Calculated properties

crystal; space group; case; theory; result
NiCoPd(112̄0) surface; P3m1; slab thickness = 3.9 Å; GGA-PBE; "mean nearest-neighbour (NN) spacing 2.406 Å; distance between the top and bottom atomic planes of the slab 2.780 Å; separation of the closest pair of atoms 2.211 Å"
Al₃As₂Sb(112̄0) surface; P3m1; slab thickness = 10.3 Å; r²SCAN; "mean nearest-neighbour (NN) spacing 2.475 Å; distance between the top and bottom atomic planes of the slab 9.260 Å; separation of the closest pair of atoms 2.409 Å"
Pb₃CSe; P3m1; ultrathin sheet, 1-layer-thick film; rev-vdW-DF2; "mean nearest-neighbour (NN) spacing 2.660 Å; thickness between the outermost atoms 7.103 Å; lattice parameter along the a axis 3.784 Å"
L12 Pd₃Fe(1 1 1) surface; -; slab thickness = 11.2 Å; GGA-PBE; "mean nearest-neighbour (NN) spacing 2.671 Å; distance between the top and bottom atomic planes of the slab 9.001 Å; separation of the closest pair of atoms 2.633 Å"
ZrTi₅N₆(1 0 0) surface; C2/m; slab thickness = 12.8 Å; GGA-PBEsol; "mean nearest-neighbour (NN) spacing 2.075 Å; distance between the top and bottom atomic planes of the slab 10.88 Å; separation of the closest pair of atoms 2.009 Å"
Na₂Au(1 0 0) surface; I4/mcm; slab thickness = 11.1 Å; GGA-PBE; "mean nearest-neighbour (NN) spacing 2.951 Å; distance between the top and bottom atomic planes of the slab 10.19 Å; separation of the closest pair of atoms 2.835 Å"
coccinite (HgI₂); -; ultrathin sheet, 3-layer; r2SCAN+D3(BJ); "mean nearest-neighbour (NN) spacing 2.828 Å; thickness between the outermost atoms 16.25 Å; average interlayer spacing 6.346 Å"
TiSSe; P3m1; ultrathin sheet, 3-layer; PBE+D3(BJ); "mean nearest-neighbour (NN) spacing 2.453 Å; thickness between the outermost atoms 14.55 Å; average interlayer spacing 5.776 Å"
Zr₃Ga₂(1 0 0) surface; P4/mbm; slab thickness = 10.9 Å; GGA-PBEsol; "mean nearest-neighbour (NN) spacing 2.711 Å; distance between the top and bottom atomic planes of the slab 9.505 Å; separation of the closest pair of atoms 2.578 Å"
MnCoNi₂B₂(1 1 0) surface; Fmm2; slab thickness = 7.2 Å; GGA-PBEsol; "mean nearest-neighbour (NN) spacing 2.017 Å; distance between the top and bottom atomic planes of the slab 6.274 Å; separation of the closest pair of atoms 1.936 Å"
InPN₂; P3m1; ultrathin sheet, 1-layer-thick film; PBE+D3(BJ); "mean nearest-neighbour (NN) spacing 1.812 Å; thickness between the outermost atoms 3.720 Å; lattice parameter along the a axis 2.999 Å"
Sc₃InN₄(112̄0) surface; R3̄m; slab thickness = 6.4 Å; GGA-PBEsol; "mean nearest-neighbour (NN) spacing 2.088 Å; distance between the top and bottom atomic planes of the slab 4.816 Å; separation of the closest pair of atoms 2.048 Å"
SnSeS(1 1 0) surface; Imma; slab thickness = 8.0 Å; r²SCAN; "mean nearest-neighbour (NN) spacing 2.562 Å; distance between the top and bottom atomic planes of the slab 6.038 Å; separation of the closest pair of atoms 2.477 Å"
Ta₂O₅(0 1 0) surface; Cmmm; slab thickness = 19.4 Å; DFT-LDA; "mean nearest-neighbour (NN) spacing 1.923 Å; distance between the top and bottom atomic planes of the slab 17.43 Å; separation of the closest pair of atoms 1.872 Å"
In₂PBr; Pmn2₁; ultrathin sheet, 1-layer-thick film; PBE+D3(BJ); "mean nearest-neighbour (NN) spacing 2.664 Å; thickness between the outermost atoms 9.515 Å; lattice parameter along the a axis 3.837 Å; lattice parameter b 5.422 Å"
Bi₂Sb₂Se₃S₃; Cm; ultrathin sheet, 2-layer; PBE+D3(BJ); "mean nearest-neighbour (NN) spacing 2.794 Å; thickness between the outermost atoms 16.12 Å; average interlayer spacing 9.312 Å"
WMoGeSi₃(0 1 0) surface; Amm2; slab thickness = 9.1 Å; GGA-PBEsol; "mean nearest-neighbour (NN) spacing 2.535 Å; distance between the top and bottom atomic planes of the slab 7.261 Å; separation of the closest pair of atoms 2.498 Å"
Sr₂N(112̄0) surface; R3̄m; slab thickness = 9.5 Å; GGA-PBEsol; "mean nearest-neighbour (NN) spacing 2.406 Å; distance between the top and bottom atomic planes of the slab 7.639 Å; separation of the closest pair of atoms 2.326 Å"
CuPt-ordered InGaAs2; R3m; (11-20) surface, 4.2 Å film; GGA-PBE; "mean nearest-neighbour (NN) spacing 2.489 Å; distance between the top and bottom atomic planes of the slab 2.830 Å; separation of the closest pair of atoms 2.432 Å"
CoNiCu(1 0 0) surface; C2/m; slab thickness = 12.2 Å; GGA-PBEsol; "mean nearest-neighbour (NN) spacing 2.428 Å; distance between the top and bottom atomic planes of the slab 10.19 Å; separation of the closest pair of atoms 2.350 Å"
Mn₃S₂Se(0 1 0) surface; Immm; slab thickness = 4.9 Å; DFT-LDA; "mean nearest-neighbour (NN) spacing 2.381 Å; distance between the top and bottom atomic planes of the slab 3.008 Å; separation of the closest pair of atoms 2.339 Å"
Cu(0 0 1) surface; Fm3̄m; slab thickness = 7.3 Å; GGA-PBE; "mean nearest-neighbour (NN) spacing 2.536 Å; distance between the top and bottom atomic planes of the slab 5.375 Å; separation of the closest pair of atoms 2.536 Å"
L11 NiCu(112̄0) surface; -; slab thickness = 7.4 Å; GGA-PBEsol; "mean nearest-neighbour (NN) spacing 2.395 Å; distance between the top and bottom atomic planes of the slab 6.144 Å; separation of the closest pair of atoms 2.340 Å"
CoNi₂Si₆(101̄0) surface; P3̄m1; slab thickness = 6.6 Å; GGA-PBE; "mean nearest-neighbour (NN) spacing 2.301 Å; distance between the top and bottom atomic planes of the slab 5.392 Å; separation of the closest pair of atoms 2.247 Å"
AuCuSn₂(0 1 0) surface; Imm2; slab thickness = 15.7 Å; GGA-PBEsol; "mean nearest-neighbour (NN) spacing 2.635 Å; distance between the top and bottom atomic planes of the slab 15.47 Å; separation of the closest pair of atoms 2.452 Å"
vacancy-ordered double perovskite Cs₂TiCl₆(1 1 1) surface; -; slab thickness = 5.9 Å; GGA-PBEsol; "mean nearest-neighbour (NN) spacing 2.601 Å; distance between the top and bottom atomic planes of the slab 2.708 Å; separation of the closest pair of atoms 2.345 Å"
LaYSb₂(112̄0) surface; R3̄m; slab thickness = 6.8 Å; GGA-PBE; "mean nearest-neighbour (NN) spacing 3.096 Å; distance between the top and bottom atomic planes of the slab 4.711 Å; separation of the closest pair of atoms 3.023 Å"
HfZr₂Ti₃N₆(1 0 0) surface; C2/m; slab thickness = 14.0 Å; r²SCAN; "mean nearest-neighbour (NN) spacing 2.121 Å; distance between the top and bottom atomic planes of the slab 12.45 Å; separation of the closest pair of atoms 1.979 Å"
NaCl-type YSb(0 0 1) surface; -; slab thickness = 15.3 Å; GGA-PBEsol; "mean nearest-neighbour (NN) spacing 3.022 Å; distance between the top and bottom atomic planes of the slab 12.47 Å; separation of the closest pair of atoms 2.968 Å"
Bi₂Te₃; R3̄m; ultrathin sheet, 2-layer; PBE+D3(BJ); "mean nearest-neighbour (NN) spacing 3.100 Å; thickness between the outermost atoms 17.67 Å; average interlayer spacing 10.13 Å"
Hf₂CN(0 1 0) surface; Pmmn; slab thickness = 4.5 Å; GGA-PBEsol; "mean nearest-neighbour (NN) spacing 2.187 Å; distance between the top and bottom atomic planes of the slab 2.334 Å; separation of the closest pair of atoms 2.151 Å"
VMoPt₄(1 0 0) surface; C2/m; slab thickness = 12.6 Å; GGA-PBE; "mean nearest-neighbour (NN) spacing 2.703 Å; distance between the top and bottom atomic planes of the slab 11.00 Å; separation of the closest pair of atoms 2.675 Å"